DFT results

| Crystal | Case | Theory | Remark | log10(rate on TiN(100) / rate on SiO$_2$) at 150 °C | log10(rate on TiN(100) / rate on SiO$_2$) at 250 °C |
|---|---|---|---|---|---|
| bare TiN(100) versus amorphous SiO2 with 4.1 OH per nm² | initial uptake of dicarbonyl(cyclopentadienyl)cobalt with no inhibitor, precursor at 10 Pa | transition-state theory on rev-vdW-DF2//r²SCAN+rVV10 (no better than guessing on published processes) | this method missed its lab check on sticking probabilities; first steps on ideal surfaces, not a film's selectivity; one patch of a glass that a learned potential made; the slab has a lower form; this approach missed its lab check on selectivity; uptake on SiO2 may be too low; uptake on TiN(100) may be too high | 18.4 | 15.8 |